First-principles data

Crystal, Space group, Case, Theory, Unit cell dimension a [Å], Unit cell dimension b [Å], c [Å], Average bond length at the dopant site (3 nearest neighbors) [Å], Change in average atomic volume [%]
NbInSe2Te2, "P2/m, monoclinic", "iodine substitutional on tellurium (ITe), x_I = 12.5%", PBE+D3(BJ), 6.178, 3.773, 6.910, 3.049, 2.618